Computed values

CaWO4 [I41/a]; r2SCAN; formation energy: -2.87 eV per atom [experiment: formation enthalpy -392.5 kcal/mol (298 K)]
hexagonal RbPbBi [P6₃mc]; N12; formation energy: -0.13 eV per atom
cubic AgFe₄MnSe₈ [F-43m]; PET-OMat-S (machine-learned potential) (remark: not the ground state); formation energy: -0.20 eV per atom
CrPt4 [P-1]; r2SCAN (remark: doubtful: it includes the strain energy of another functional's geometry); formation energy: -0.21 eV per atom
trigonal Ga₆NAs₅ [P3m1]; PBEsol; formation energy: -0.19 eV per atom
rhombohedral B₇N₃As₂Sb₂ [R3m]; PBEsol; formation energy: 0.40 eV per atom
Y3Pt2AuIn3 [P-62m]; r2SCAN; formation energy: -1.05 eV per atom
trigonal V₃S₂Te₄ [P3m1]; GAM (remark: doubtful: it includes the strain energy of another functional's geometry); formation energy: -0.08 eV per atom
orthorhombic WTiIr₂O₈ [Cmm2]; LDA; formation energy: -2.23 eV per atom
triclinic Au₃Cu₃P₂S₈ [P1]; HSE06; formation energy: -0.22 eV per atom
orthorhombic MnPt₅Co₆ [Cmmm]; PET-OMat-S (machine-learned potential); formation energy: -0.09 eV per atom
tetragonal La₆Sn₃S₂ [I4/mmm]; MACE-MPA-0 (machine-learned potential); formation energy: -1.06 eV per atom